Simulation summary

bare GaN(10-10), surface N atom (bonded to H and 3 Ga; level with the adsorbate-free surface's top heavy atom) beside reacted acetylacetone (enol) (split into C5H7O2 (on Ga) and H (on N)), coverage 1.01 per nm²
functional: r2SCAN+rVV10
remark: other products may be lower
N-H bond distance: 1.02 Å
smallest bond length d(N–Ga): 1.93 Å
longest N–Ga bond: 1.96 Å

non-crystalline In-Ga oxide of metal composition In:Ga = 1:2, O atom (bonded to 1 In and 2 Ga; 3.10 Å from the defect) at interstitial H (charge +1; as a hydroxyl; nearest metals Ga at 2.4 Å, In at 2.5 Å, Ga at 2.6 Å, In at 2.7 Å and Ga at 2.8 Å)
functional: r2SCAN
remark: not checked against measurements; a learned potential made the glass; without the cell's charged background, about 0.2 eV higher per unit of positive charge; with the core hole its sign may differ
initial-state O 1s binding energy relative to the average for oxygen in the defect-free film: -0.18 eV
initial-state ΔBE(O 1s) vs. the same atom without the defect: 0.10 eV

amorphous-phase InGaZnO$_{4}$, Zn atom (bonded to 5 O; to 4 O without the defect; 3.74 Å from the defect) at an O vacancy (charge +2; the missing O was bonded to 3 In and 1 Zn; nearest metals In at 2.2 Å, In at 2.4 Å, Zn at 2.5 Å, In at 2.5 Å and Zn at 3.1 Å)
functional: r2SCAN
remark: such values missed their lab check; a learned potential made the glass
⁶⁷Zn NQCC (C_Q): 14.8 MHz
electric-field-gradient (EFG) asymmetry η: 0.89

zirconium trialuminide (space group I4/mmm), point defect Ti$_\text{Al}$, Al 4d site, D0_23 structure
functional: r2SCAN + defect scattering theory
remark: not checked against measurements
direction-averaged residual resistivity per atomic percent in the dilute limit: 39.0 μΩ cm per at.%
dρ_0,a/dc (c → 0): 31.1 μΩ cm per at.%
residual resistivity increase per at.% of defects along [001], dilute limit: 54.9 μΩ cm per at.%

gas-phase reaction e + V(SH) → V⁺ + SH + 2e
functional: ωB97M-V//ωB97X-D3(BJ)
remark: not checked against measurements
thermochemical onset at 0 K: 9.75 eV

clean tungsten (110) versus OH-terminated amorphous InGaZnO$_{4}$ (6.9 OH/nm²), initial uptake of tetrakis(dimethylamido)hafnium with no inhibitor, at 10 Pa precursor
functional: transition-state theory on optB88-vdW//r2SCAN+rVV10 (no better than guessing on published processes)
remark: r2SCAN+rVV10 missed its lab check on sticking probabilities; first steps on ideal surfaces, not a film's selectivity; one patch of a glass that a learned potential made; the slab has a lower form; this approach missed its lab check on selectivity; uptake on InGaZnO4 may be too high; uptake on W(110) may be too high
log10(R_W(110)/R_InGaZnO$_{4}$) for uptake at 150 °C: 0.0
log10(R_W(110)/R_InGaZnO$_{4}$) for uptake at 250 °C: 0.0
log10(R_W(110)/R_InGaZnO$_{4}$) for uptake at 350 °C: 0.0

the gas-phase dissociative ionization e⁻ + WHF → WH + F⁺ + 2 e⁻
functional: r2SCAN-D4//ωB97X-D3(BJ)
remark: not checked against measurements
thermochemical onset at 0 K: 23.20 eV

Mo((CH3)3CN)2(N(CH3)2)2 adsorbed on Si-terminated Mo3Si(110)
functional: optB88-vdW//rev-vdW-DF2
remark: the same calculation in rev-vdW-DF2 missed its lab check on binding energies
free energy of adsorption with harmonic vibrational contributions at 200 °C and 10 Pa: -1.18 eV
free energy of adsorption with harmonic vibrational contributions at 300 °C and 10 Pa: -0.77 eV
free energy of adsorption with harmonic vibrational contributions at 400 °C and 10 Pa: -0.37 eV